| crystal | functional | log10 of the hole concentration in cm⁻³ | dopant supersaturation [eV] |
|---|---|---|---|
| 4H-SiC:Al ([Al] = 10^17.5 cm⁻³, growth temperature 1400 °C, anion share 1) | r2SCAN | 17.09 | -1.35 |